Computed values

CrIrTe [Cmcm] was studied in PBEsol (remark: doubtful: it includes the strain energy of another functional's geometry), where its E_form equals -0.16 eV atom⁻¹.
ScPd4InGa2 [#123] was studied in HSE06, where its E_form equals -0.86 eV atom⁻¹.
MgZn2O3 [P3m1] was studied in LDA (remark: doubtful: it includes the strain energy of another functional's geometry), where its E_form equals -2.09 eV atom⁻¹.
CoCu5 [#65] was studied in PBEsol, where its E_form equals 0.12 eV atom⁻¹.
Zr2TiSiO8 [#44] was studied in revTPSS (remark: doubtful: it includes the strain energy of another functional's geometry), where its E_form equals -3.04 eV atom⁻¹.
Cd2InBiO6 [#146] was studied in MACE-MPA-0 (machine-learned potential), where its E_form equals -1.27 eV atom⁻¹.
Within BLYP, Ba2Ag [#139] (remark: doubtful: it relaxed to a cell whose proportions differ from the given one's by over 8%) is found to have an E_form of -0.21 eV atom⁻¹.
Within MS-B86bl, HfZrGeP [#160] is found to have an E_form of -0.94 eV atom⁻¹.
Within r2SCAN, LaHfCu2 [#123] is found to have an E_form of -0.09 eV atom⁻¹.
Sr2TiPtO6 [#87] was studied in RPA@r2SCAN, where its E_form equals -2.54 eV atom⁻¹.
Within vdW-DF2, Ir2NiCoAl4 [#65] is found to have an E_form of -0.77 eV atom⁻¹.
Ta2CuAl [I4/mmm] was studied in SCAN, where its E_form equals -0.15 eV atom⁻¹.